Simulation summary

Task: estimate the r2SCAN result for the W11Al4(10-1) surface in P-1, No. 2.
Answer: work function 3.86 eV

Task: estimate the r2SCAN+rVV10 result for BiGaO3 in Pcca.
Answer: volume 13.7 Å³ per atom

Q: What does r2SCAN+U give for Ba3Fe2O6 in I4/mmm, No. 139?
A: The largest atomic moment is 3.72 μB, the magnetisation is 0.00 T and the lead of parallel spins over the best other order is -168 meV per magnetic atom.

Q: What does r2SCAN give for Mg4PdIn8Sn3As16 in I-4m2, No. 119?
A: The volume is 27.6 Å³ per atom.

Task: estimate the HSE06 result for ordered ZnSe0.5S0.5 in P-4m2, No. 115.
Answer: calculated band gap 2.81 eV

Task: estimate the r2SCAN+rVV10 result for the Cu2BeGeTe4(112) surface in I-4, No. 82 (remark: may be polar).
Answer: surface energy 0.56 J/m²

Task: estimate the evGW0 from r2SCAN result for BaZn2O3 in Immm.
Answer: least direct gap by evGW0 4.44 eV

Task: estimate the r2SCAN result for Fe3Si2O8 in P2_1/c, No. 14.
Answer: elongation of the equilibrium shape 1.29, flatness of the equilibrium shape 1.05, share of the equilibrium shape on its main form of face 29 %, mean surface energy of the equilibrium shape 0.84 J/m², formation energy of a 5 nm particle -2.113 eV per atom and sphericity of the equilibrium shape 0.91

Q: What does the study of doping limits (r2SCAN+rVV10, against HSE06's band edges) give for ordered ZnTe0.2S0.8 in I-4m2, No. 119?
A: The n-type doping limit below the conduction-band bottom is 0.37 eV and the p-type doping limit above the valence-band top is -0.65 eV.

Q: What does r2SCAN give for BaMg11Al in C2/m?
A: The density is 2.24 g/cm³, the energy above competing phases is 11 meV/atom, the cohesive energy is 1.94 eV/atom and the states at Fermi level is 0.40 per eV per atom.

Task: estimate the the study of adsorption in HSE06+D4 (starting from r2SCAN's structures) result for the (100) surface of TlPaO3 in Pm-3m.
Answer: adsorption energy of CO by HSE06+D4 -0.50 eV

Task: estimate the the study of a defect (r2SCAN, against HSE06's band edges) result for a Pd substitutional on Ag in Ag3NSeO3 in R3c, No. 161.
Answer: defect's formation energy in mid-gap, under the growth that favours it 1.16 eV